Computed values

Ba3Te2F2 (C2/m) by r²SCAN+rVV10 shifted to the HSE06 gap → refractive index at 589 nm nearly parallel to a* 2.28, refractive index for 589 nm light polarised parallel to the b-axis 2.40, refractive index at 10° from [001] at a wavelength of 589 nm 2.49